{"formula": "surface reaction CH₃C(O)CHCHC(CC)CC* + O* ⟶ CH₂C(O)CHCHC(CC)CC* + OH* on the Ru(10-11) slab", "xc": "rev-vdW-DF2", "remark": "the barrier may be too low, as DFT didn't follow the whole path; the barrier may be far too high, as the path may not begin at the reactant's lowest pose", "C-H distance in the transition state (breaking bond) [Å]": 1.49, "H-O distance in the transition state (forming bond) [Å]": 1.13, "magnitude of the transition state's imaginary frequency (rigid slab) [cm-1]": 784, "net Bader charge on the adsorbate in the transition state [e]": -2.64, "zero-point correction to the forward barrier [eV]": -0.13}